Ge,Ce co-doped antipolar orthorhombic Pbca ZrO2 with 3.12% Ge and 3.12% Ce on the cation sites (cell and ions relaxed to zero stress, single Zr30GeCeO64 SQS cell) was studied in r2SCAN+rVV10, where its effective coordination number of Ge equals 5.7, its mean bond length of Ge equals 1.956 Å, its effective coordination number of Zr equals 6.8, its mean bond length of Zr equals 2.149 Å, its effective coordination number of Ce equals 6.7 and its mean bond length of Ce equals 2.256 Å.